Simulation summary

formula	case	functional	remark	quadrupole coupling C_Q of ¹⁷O [MHz]	field-gradient asymmetry η
a-InGaZnO4 (cooling rate 3 K/ps)	O atom (bonded to 1 In, 1 Ga and 2 Zn; 3.22 Å from the defect) at an O vacancy holding one H (charge +1; as H on metal; the missing O was bonded to 1 In, 1 Ga and 2 Zn; nearest metals Zn at 1.8 Å, In at 2.2 Å, Zn at 2.3 Å, Zn at 3.0 Å and Ga at 3.1 Å)	r2SCAN meta-GGA	such values missed their lab check; a learned potential made the glass	2.35	0.42